According to HSE06, In substituting for Hg in Cd3HgS4 in Pm (1 in 4) has a theoretical widest gap near the Fermi level of 1.589 eV and a theoretical gap between filled and empty levels of 0.000 eV.

According to GGA-PBEsol, CsRb3F8 in #71 has a shear modulus (Hill average) of 12.31 GPa, a Young's modulus (Hill average) of 31.02 GPa, a highest zone-centre vibration of the computed cell of 393.2 cm⁻¹, an energy of mixing from CsF2 and RbF2 in the I4/mmm structure of 3.119 meV/atom, a Poisson's ratio (Hill average) of 0.260 and a longitudinal speed of sound in a polycrystal of 3.100 km/s.

At the vdW-DF2 level, a vanadium substitutional on Cu in L10 AuCu in #123 (sublattice concentration 1/16) (remark: doubtful: it includes the strain energy of another functional's geometry) shows a substitution energy of 0.3 eV.

According to GGA-PBEsol, Ca3La4 in #139 has a bulk modulus of 23 GPa.

At the N12 level, Mo substituting for Ti in Ti2Zn5Sn in Pbam (1 in 8) shows a density of states within about 0.4 eV of the Fermi level of 0.418 states/eV per atom.

At the r2SCAN+rVV10 level, a neutral In-site vacancy (site 2 of 3) in ScIn6AlN8 in #12 (32-atom supercell, referenced to the pure elements) shows a defect formation energy of 5.0 eV.

According to GGA-PBEsol, Fe5Sb4 in #44 has a volume of 16 Å³/atom.

According to OFR2, SrYPb6 in #225 (remark: doubtful) has an energy of mixing from YPb3 and SrPb3 in the Pm-3m structure of 1.833 meV/atom.

According to LDA, a Pb substitutional on Ca (13-fold site) in Ca4In2O in #141 (sublattice concentration 1/16) has a density of states within about 0.4 eV of the Fermi level of 0.393 states/eV per atom.

According to r2SCAN+SOC, a Sr2Pt2In(010) slab in #15 (8.9 Å thick film) has a density of states within about 0.2 eV of the Fermi level of 0.442 states/eV per atom.

At the GGA-PBEsol level, BaPt2Cu3 in #191 shows a density of states within about 0.4 eV of the Fermi level of 0.421 states/eV per atom, a shear modulus (Hill average) of 46.90 GPa, a Young's modulus (Hill average) of 124.3 GPa, an elastic constant C11 of 152.6 GPa, an elastic constant C12 of 83.16 GPa and an elastic constant C13 of 96.85 GPa.

According to r²SCAN, a Se substitutional on C in alpha-tungsten monocarbide (sublattice concentration 1/18) has a lattice constant a of 2.942 Å, a lattice constant c of 2.865 Å, a mean distance from the doped site to its 6 nearest neighbours of 2.360 Å and a change in volume per atom of 3.110 %.